{"formula": "AlMe3 adsorbed on Ru(0001), with a full layer of H in fcc hollows", "case": "coverage 0.99 per nm², intact", "xc": "r2SCAN+rVV10", "net QTAIM charge of the adsorbate [e]": -0.01, "change in surface work function due to the adsorbate [eV]": 0.12}